First-principles data

DFT-HSE06 gives a palladium atom occupying an aluminum lattice site (PdAl) in corundum (Al2O3) (charge 0, spin 1/2, about C1 symmetry, nucleus: O with 3 Al at 1.82 to 1.96 Å and 1 Pd at 2.14 Å, 2.14 Å from the atom with the most spin) a p contribution to the site's PAW-sphere spin magnetisation of 0.124 electrons.
PBEsol + Boltzmann transport predicts that fluorite PtAl2(110) under a thin melt-quenched Al2O3 layer (layer areal density 51 atoms/nm², average of 2 samples, 148 Å² in-plane cell) (remark: the same calculation in r2SCAN missed its lab check on pure metals; a learned potential made the layer) has a fraction of drift momentum lost in surface scattering, 1 - p (0 if specular) of 0.893, a Δρ·d per surface, thick-film limit, averaged over current directions of 12.94 μΩ cm nm, a (ρ_film − ρ_0)·t/2 for a thick film with two identical surfaces, j ∥ [1-10] of 12.26 μΩ cm nm and a (ρ_film − ρ_0)·t/2 for a thick film with two identical surfaces, j ∥ [001] of 13.62 μΩ cm nm.
r2SCAN ΔSCF on r2SCAN+rVV10 geometries gives a C atom (bonded to 3 H and F) of intact adsorbed CH3F on (0001) face of ruthenium with 25% of its hcp hollows filled by oxygen in a 2×2 superstructure (θ = 0.99 nm⁻²) (remark: its lab check passed, but had no case like this) a C 1s core-level binding energy relative to E_F (calibrated against one experimental peak) of 286.87 eV.
r2SCAN on HSE06 geometries predicts that a tungsten–magnesium defect pair (WHf–MgHf) in monoclinic HfO2 (P21/c, #14) (charge +1, spin 1/2, about C1 symmetry, nucleus: Hf with 7 O at 2.03 to 2.21 Å, 2.17 Å from the atom with the most spin) (remark: this charge is never the stable one) has an atomic spin population (Voronoi partitioning) of -0.013 electrons.
r2SCAN on HSE06 geometries predicts that a phosphorus–magnesium defect pair (PC–MgSi) in 4H-SiC (P63mc, #186) (4H polytype, charge 0, spin 1/2, on the quasi-cubic site of C and the quasi-cubic site of Si, about Cs symmetry, nucleus: Si with 4 C at 1.87 to 1.91 Å, 1.88 Å from the atom with the most spin) has an atomic spin population (Voronoi partitioning) of 0.005 electrons.
DFT-r2SCAN predicts that a Ga atom (bonded to 4 O; 3.81 Å from the defect) at interstitial H (charge +1; as a hydroxyl; nearest metals Zn at 2.3 Å, Zn at 2.5 Å, Zn at 2.8 Å, Ga at 3.1 Å and Zn at 3.1 Å) in a-InGaZnO (In:Ga:Zn = 3:1:2) (remark: such values missed their lab check; a learned potential made the glass) has a ⁷¹Ga quadrupolar coupling constant C_Q of 10.8 MHz and a η_Q of 0.84.
binary-encounter-Bethe (BEB) theory on Hartree-Fock orbitals with an ωB97M-V threshold gives gaseous Sn(hmds)(OH) (name: (bis(trimethylsilyl)amido)(hydroxo)tin) (remark: not checked against measurements) a ⟨σ_ion v⟩ for Maxwellian electrons at kT_e = 2 eV of 8.1e-16 m³/s, a ⟨σ_ion v⟩ for Maxwellian electrons at kT_e = 3 eV of 6.3e-15 m³/s, a ⟨σ_ion v⟩ for Maxwellian electrons at kT_e = 5 eV of 4.1e-14 m³/s and a ⟨σ_ion v⟩ for Maxwellian electrons at kT_e = 10 eV of 2.1e-13 m³/s.
r2SCAN+rVV10 predicts that a shorted capacitor of polar (Pca21) Hf0.5Zr0.5O2 (001) between O-ended RuO2(100) electrodes (8 cation planes thick, ordered alloy, rutile RuO2 strained to fit the film, abrupt single-domain model, polarization counted from cubic fluorite, polarized from bottom to top, with one O moved from the film's outermost layer into the electrode at the top interface, one per 79 Å², neutral cell, planes counted from the interface that the polarization points away from) (remark: not checked against measurements; the film became distorted at an interface) has a defect-induced band shift in cation layer 7 with respect to the Fermi level of -0.24 eV and a defect-induced band shift in cation layer 8 with respect to the Fermi level of -0.23 eV.
DFT-HSE06 predicts that a scandium–chlorine defect pair (ScZr–ClO) in monoclinic ZrO2 (ground-state structure at each charge state q) (remark: the supercell may bias an open shell's anisotropy; unreliable, as a carrier is only weakly bound; not checked against measurements) has a variation in defect formation energy with Fermi level at the top of the valence band, charge state -1, isotropic volume change of -1.5% of 126 meV, a variation in defect formation energy with Fermi level at the top of the valence band, charge state -1, isotropic volume change of +1.5% of -156 meV, a ΔE_form (+2% biaxial strain, (001) plane, q = -1, E_F at VBM) of -432 meV, a change in defect formation energy at -1% strain under uniaxial stress along [100], charge state -1, Fermi level at the VBM of 65 meV and a change in defect formation energy at +1% strain under uniaxial stress along [100], charge state -1, Fermi level at the VBM of -73 meV.
HSE06-D3(BJ)//r2SCAN+rVV10 predicts that the reaction O-InMe(dmp)* + O3 → O-In(dmp)(OOOMe)* (oxidant's insertion; following O-H* + InMe2(dmp) → O-InMe(dmp)* + CH4; the grafted In is bonded to one O of the surface; dmp = 3-dimethylaminopropyl) on SiO2(101) surface (α-cristobalite) bearing 4.9 OH/nm² as single silanols (A = 1.63 nm² per surface cell) (remark: not checked against measurements; an electron probably moves on adsorption; the surface has already gained unpaired spins) has an adsorption energy prior to reaction, negative for binding of -0.40 eV.
LAK on r2SCAN geometries gives an O atom (bonded to 2 In and 2 Zn; 3.24 Å from the defect) at an O vacancy with one H 2.5 Å away (charge -1; as H on metal; the missing O was bonded to 1 In and 3 Zn; the metals nearest to the vacant site are Zn at 1.5 Å, Zn at 1.7 Å, In at 2.1 Å, Zn at 2.1 Å and Zn at 3.1 Å) in a-In-Zn-O (cation ratio In:Zn = 1:3) (remark: such values missed their lab check; a learned potential made the glass; it may ionize in a larger cell; metals trap two of the electrons, and in HSE06 such forms are almost never as stable as charge +1) a ¹⁷O C_Q of -2.71 MHz.
DFT (LDA) gives polar orthorhombic (Pca21) HfO2 with Ca on 6.25% of the cation sites and compensating vacancies on 3.12% of the O sites ((111) film at 0% biaxial strain, one quasi-random Hf30Ca2O62 cell, uniform polarization reversal through the tetragonal structure) (remark: the same calculation in r2SCAN+rVV10 missed its lab check; the tetragonal structure is distorted; real films switch at far lower fields) a forward intrinsic coercive field (maximum-slope estimate from the switching path) of 15.4 MV/cm and an intrinsic coercive field from the maximum slope of the switching path, backward of 11.1 MV/cm.
DFT-r2SCAN predicts that Ca-doped Pbcn HfO2 with 3.12% of the cation sites substituted, charge-compensating vacancies on 1.56% of the O sites and additional uncompensated vacancies on 3.12% of the O sites (fully relaxed Hf31CaO61 supercell, one special quasi-random structure) (remark: not checked against measurements) has a smallest pseudocubic lattice constant of 4.916 Å, an intermediate pseudocubic lattice parameter of 5.219 Å and a largest pseudocubic lattice parameter of 5.713 Å.
DFT-HSE06 gives a sulfur atom occupying an oxygen lattice site (SO) in beta-Ga2O3 (charge +3, spin 1/2, on the O site with 3 Ga at a mean 1.91 Å, about C1 symmetry, nucleus: Ga with 5 O at 1.89 to 2.03 Å and 1 S at 2.51 Å, 2.51 Å from the atom with the most spin) (remark: this charge is never the stable one) an atomic spin population (Voronoi partitioning) of 0.011 electrons, a s contribution to the site's PAW-sphere spin magnetisation of -0.002 electrons, a p contribution to the site's PAW-sphere spin magnetisation of 0.001 electrons and an integrated d spin density inside the atomic PAW sphere of 0.006 electrons.
BEEF-vdW on rescaled rev-vdW-DF2 geometries predicts that Si/Ti-terminated TiSi(210) with one Si atom 5.0 Å below the surface replaced by Cu (b shortest, a longest axis (b < c < a)) (remark: the same calculation in rev-vdW-DF2 missed its lab check on pure metals) has a formation energy of substitutional Cu on the Si site (referenced to the elemental solids) of 1.40 eV.
RPBE on r2SCAN geometries gives one impact of a neutral 50 eV Ar atom on pristine Si(100) in the p(2×2) asymmetric-dimer structure (incident at 75° from the normal, on a line that passes 0.90 Å from Si at the top and 1.96 Å from Si 0.7 Å below the top, slab at 0 K) (remark: not checked against measurements; one trajectory, not a mean; too near zero to tell its sign) an energy of the relaxed post-impact slab and all outgoing species at rest, relative to the initial slab plus the isolated projectile of 0.36 eV.
DD-PBE0 on HSE06 geometries predicts that an yttrium–fluorine defect pair (YZr–FO) in zircon-type ZrSiO4 (charge +1, spin 1/2, about C1 symmetry, nucleus: Zr with 8 O at 2.07 to 2.31 Å, 2.2 Å from the atom with the most spin) (remark: the isotropic part lacks core polarization) has a Zr-91 spin-dipolar hyperfine constant A_dip (A∥ = A_iso + 2A_dip) of 0.62 MHz.
ωB97M-V//ωB97X-D3(BJ) predicts that gaseous RuHCl2I(CO)2 has a spin multiplicity of the ground state of 1.
DD-RSH-CAM predicts that interstitial O in Al2SbAs (P-4m2) (an ordered alloy) (remark: a lower state may be missing; this method missed its lab check) has a q_min (lowest stable charge state) of -2 e.
DFT-r2SCAN gives NbN (Fm-3m, #225) (relaxed (110)[1-10] shear, constant hydrostatic P = 4 GPa, stress and strain measured from the pressurized state) (remark: in r2SCAN the structure is unstable, or nearly so, even before it's strained) an interatomic distance of the most elongated Nb-N neighbor pair at 0% applied shear strain of 2.197 Å, an interatomic distance of the most elongated Nb-N neighbor pair at 1.4% applied shear strain of 2.213 Å, an interatomic distance of the most elongated Nb-N neighbor pair at 3.5% applied shear strain of 2.238 Å, an interatomic distance of the most elongated Nb-N neighbor pair at 7% applied shear strain of 2.285 Å, an interatomic distance of the most elongated Nb-N neighbor pair at 10.5% applied shear strain of 2.338 Å and an interatomic distance of the most elongated Nb-N neighbor pair at 14% applied shear strain of 2.396 Å.
B3LYP-D4/C-PCM gives TS3 for Si–N cleavage in Si(NH2)(OH)2-N(SiH3)2 (Si3N4 cluster model) by H2F3⁻ in water (3 further explicit waters, etchant at 1 mol/L, associative path; at this point: 2 H transfers) a Si–N(leaving group) distance of 1.929 Å and an abs(ν_imag) of 1022 cm-1.
DFT-r2SCAN gives interstitial S in BN (F-43m) (in the lowest form on its migration path) (remark: a rival form or path lies close; not checked against measurements) a defect relaxation volume in charge state +2 at E_F = E_VBM of 20.3 Å³ and a relaxation volume at charge +2, Fermi level at the bottom of the conduction band of 21.4 Å³.
r2SCAN with a full core hole predicts that an O atom (of a hydroxyl; neighbours In at 2.16 Å (which has 5 O), In at 2.36 Å (7 O), In at 2.47 Å (6 O); H at 0.979 Å; 0.98 Å from the defect) at interstitial H (charge +1; as a hydroxyl; nearest metals In at 2.7 Å, In at 2.7 Å, In at 2.8 Å, In at 2.9 Å and In at 3.0 Å) in a-In-Ga-O (cation ratio In:Ga = 3:1) (1 eV line broadening, absolute energy scale set by the measured peak of ZnO) (remark: not checked against measurements; a learned potential made the glass; includes a lasting rearrangement of the glass) has an O K-edge XANES peak height (absolute cross section, peak 1 of 3) of 0.98 Mb, an O K-edge XAS intensity at the top of peak 2 of 3 (as a cross section) of 1.43 Mb and an oxygen K-edge X-ray absorption cross section at peak 3 of 3 of 0.39 Mb.
r2SCAN+rVV10 on rev-vdW-DF2 geometries predicts that an ordered monolayer of the carboxylic acid C12H24O3 (R-COOH → RCOO* + ½ H2, R = 11-hydroxyundecyl) on bare TiN(100) (3.2 molecules per nm², 2 per cell) (remark: not checked against measurements) has a reaction energy per molecule relative to the uncoated surface and gas-phase molecules (negative = favorable) of -3.46 eV and a bare-substrate work function of 2.79 eV.
DFT-r2SCAN predicts that an O atom (bonded to 3 In; to 4 In without the defect; 2.67 Å from the defect) at interstitial H (charge -1; as H on metal; nearest metals In at 1.8 Å, In at 1.9 Å, In at 3.0 Å, In at 3.5 Å and Zn at 3.6 Å) in amorphous In-Zn oxide (In:Zn = 5:1) (remark: such values missed their lab check; a learned potential made the glass; usually not the lowest form at this charge) has a ¹⁷O C_Q of 4.83 MHz and a η_Q of 0.28.
DFT (LDA) predicts that polar orthorhombic (Pca21) Hf0.5Zr0.5O2 with Ca on 6.25% of the cation sites and compensating vacancies on 3.12% of the O sites (lattice-matched to the polar phase's (111) plane under 0% biaxial strain, own minimum-energy orientation, cation disorder from a single Hf15Zr15Ca2O62 SQS) (remark: not checked against measurements) has a smallest pseudocubic lattice constant of 5.005 Å, an intermediate pseudocubic lattice parameter of 5.059 Å and a largest pseudocubic lattice parameter of 5.196 Å.
BEEF-vdW on rev-vdW-DF2 geometries predicts that an ordered monolayer of the amine C18H39N (R-NH2 → RNH2*, R = octadecyl) on bare Al(111) substrate (areal density 4.84 nm⁻², 1-molecule supercell) (remark: this kind of calculation missed its lab check; such changes were mostly too negative; a thicker slab binds a little more weakly; its size may be too small, as electrons can leak through the layer) has a WF shift vs. uncoated substrate of -2.43 eV.
rev-vdW-DF2 gives an ordered monolayer of the carboxylic acid C12H25NO2 (R-COOH → RCOO* + ½ H2, R = 11-aminoundecyl) on bare (110)-oriented RuAl surface (areal density 5.32 nm⁻², 2-molecule supercell) (remark: r2SCAN+rVV10's magnetism here may be an artefact) a number of gauche torsions along the tails, N_g of 0 per cell, a ⟨N_bonds⟩ (molecule–surface) of 2 per molecule, an average O–Al bond length (molecule–surface) of 1.89 Å and an average O–Ru bond length (molecule–surface) of 2.15 Å.
DD-PBE0 on HSE06 geometries predicts that a platinum interstitial (Pt_i) in GaN (charge +1, spin 1/2, about C1 symmetry, nucleus: Ga with 4 N at 1.90 to 1.95 Å, 3.6 Å from the atom with the most spin) (remark: the isotropic part lacks core polarization) has an isotropic hf interaction constant a of ⁶⁹Ga of -26.9 MHz and a dipolar hyperfine coupling T(⁶⁹Ga) (A∥ = A_iso + 2T) of 1.60 MHz.
ωB97M-V/SMD//B3LYP-D4 predicts that TS3 for NH3-assisted Si–N hydrolysis of SiH(OH)2-NHSiH3 (Si3N4 cluster model) in water (3 further explicit waters, etchant at 1 mol/L, associative path; at this point: Si-N breaks) has a Wiberg bond order between the central Si and the leaving N of 0.21, an IAO charge on the central Si atom of 1.63 e and an IAO partial charge of the leaving nitrogen atom of -0.97 e.
ωB97M-V/C-PCM//B3LYP-D4 predicts that the aqueous oxidation of the Si-H bond of Si(SiH3)(OH)2-H (a cluster model of silicon) by ClO⁻ (3 further explicit waters, etchant at 1 mol/L, multistep oxidation) (remark: this method missed its lab check; the change with temperature is unreliable; only the oxidant's O transfer was searched, and its Cl transfer may be much faster) has a log10 k (Eyring, per bond, k in s⁻¹, 80 °C, 1 M etchant) of 2.1.
DFT-r2SCAN predicts that GaSb (F-43m, #216) (under [110] uniaxial tensile stress) has a d(Ga–Sb) of the most stretched bond at tensile strain ε = 22.5% of 2.899 Å, a d(Ga–Sb) of the most stretched bond at tensile strain ε = 25% of 2.922 Å and a d(Ga–Sb) of the most stretched bond at tensile strain ε = 27.5% of 2.941 Å.